Task: estimate the r²SCAN result for MgSc2Al (Fm-3m, No. 225).
Answer: EPC constant λ 0.184 and electron mean free path (EMFP) at 300 K 8.507 nm

Task: estimate the PBEsol result for rock-salt hafnium nitride.
Answer: EPC constant λ 0.715 and electron mean free path (EMFP) at 300 K 6.032 nm

Task: estimate the r²SCAN result for LiBa2NbO6 (Fm-3m) (remark: doubtful: a missing or small moment may come from starting with too little spin, or none).
Answer: EPC constant λ 0.907 and electron mean free path (EMFP) at 300 K 0.743 nm

Q: What does r²SCAN give for AgCu2In (Ama2, No. 40)?
A: The EPC constant λ is 0.371 and the electron mean free path (EMFP) at 300 K is 13.53 nm.

Q: What does r²SCAN give for CaPdCu (Imma, No. 74)?
A: The EPC constant λ is 0.141 and the electron mean free path (EMFP) at 300 K is 22.68 nm.

Task: estimate the r²SCAN result for V5NbC2N4 (Amm2) (on the lattice of Ta5NbC2N4).
Answer: EPC constant λ 0.609 and electron mean free path (EMFP) at 300 K 2.706 nm

Q: What does r²SCAN give for IrRu (Pmmn, No. 59)?
A: The EPC constant λ is 0.569 and the electron mean free path (EMFP) at 300 K is 6.085 nm.

Task: estimate the r²SCAN result for Zr3CdC (Pm-3m, No. 221) (fixed Zr3InC cell).
Answer: EPC constant λ 0.359 and electron mean free path (EMFP) at 300 K 5.017 nm

Task: estimate the r²SCAN result for HfVW2 (Cmmm, No. 65).
Answer: EPC constant λ 0.723 and electron mean free path (EMFP) at 300 K 4.896 nm

Task: estimate the r²SCAN result for WNbGe2Si2 (Cm, No. 8).
Answer: EPC constant λ 0.257 and electron mean free path (EMFP) at 300 K 11.26 nm

Task: estimate the PBEsol result for V6PtNi (Pm-3) (remark: doubtful).
Answer: EPC constant λ 0.688 and electron mean free path (EMFP) at 300 K 1.363 nm

Task: estimate the r²SCAN result for IrRu2 (Immm, No. 71).
Answer: EPC constant λ 0.636 and electron mean free path (EMFP) at 300 K 5.696 nm

Q: What does r²SCAN give for BaZn2SiGe (Imm2, No. 44)?
A: The EPC constant λ is 0.475 and the electron mean free path (EMFP) at 300 K is 6.707 nm.

Q: What does r²SCAN give for YScB4 (Pmmm) (1 + 1 superlattice)?
A: The EPC constant λ is 0.377 and the electron mean free path (EMFP) at 300 K is 9.894 nm.

Task: estimate the PBEsol result for TiAu5 (P-62m, No. 189) (remark: doubtful).
Answer: EPC constant λ 0.344

Q: What does r²SCAN give for RhCuAl2 (Fm-3m)?
A: The EPC constant λ is 0.503 and the electron mean free path (EMFP) at 300 K is 9.890 nm.